crystal  space group  system  theory  remark  result
S2 Sc3 Se2  Cmmm, No. 65  -  r2SCAN  -  formation energy -2.09 eV atom⁻¹
diruthenium phosphide (001) surface  Pnma, No. 62  -  r2SCAN  -  electron work function 4.64 eV
Ga3 Si1 Y4  Pmm2, No. 25  -  r2SCAN  -  density 5.27 g/cm3; formation energy with respect to competing phases 2 meV per atom; cohesive energy 4.52 eV atom⁻¹; total DOS at the Fermi energy 0.49 per eV per atom
GaAlN2  Pna21  -  r2SCAN  -  density 4.76 g/cm3; formation energy with respect to competing phases 2 meV per atom; cohesive energy 5.14 eV atom⁻¹
Al1 N3 Si1 Sr1  P2_1, No. 4  -  HSE06  -  net magnetic moment μ 0.00 μB per atom
Ca3 Ga3 Si2  Cmcm, No. 63  -  r2SCAN  -  mean E_vac for a set of vacancies 0.67 eV
Ag3 Ga8 Y3  Immm, No. 71  -  r2SCAN  -  density 7.25 g/cm3; formation energy with respect to competing phases 1 meV per atom; cohesive energy 3.63 eV atom⁻¹; total DOS at the Fermi energy 0.21 per eV per atom
pyrochlore Lu2V2O7 (211) surface  -  -  r²SCAN+U  -  specific surface energy 1.48 J/m²
B1 Nb2 Sn1 (0001) surface  P6_3/mmc, No. 194  sites: 1  RPA, on RPBE's structures  -  RPA adsorption energy of H -1.24 eV
Si1 Ti2  I4/mcm, No. 140  -  LDA  -  net magnetic moment μ 0.00 μB per atom
Ag8 Ga8 S32 Sn1 Zn15  I-4, No. 82  -  r²SCANh  -  net magnetic moment μ 0.00 μB per atom
EuZn5  P6/mmm  (11-21) surface  r2SCAN  on (11−21), next to Eu and Zn  E_ads(dissociated NH3, adjacent fragments, r2SCAN) -0.88 eV
Hf1 N2 Ta1  P4/mmm, No. 123  -  r2SCAN  -  net magnetic moment μ 0.00 μB per atom
Mo1 O6 V3  R3, No. 146  -  r²SCAN+U  -  modulus of rigidity 62 GPa; elastic modulus (E) 170 GPa
NiWO4  P2/c  -  r²SCAN+U  -  calculated band gap after filling with lithium 1.49 eV
Ge4 Hf4 Ni1 (20-1) surface  C2/m, No. 12  spin-unpolarized  r2SCAN  -  electron work function 4.31 eV